Calculated properties

| formula | space group | theory | magnetic moment [μB per atom] |
|---|---|---|---|
| Ta<sub>5</sub>Os<sub>2</sub>B<sub>4</sub> | Immm, orthorhombic | GGA-PBE | 0.00 |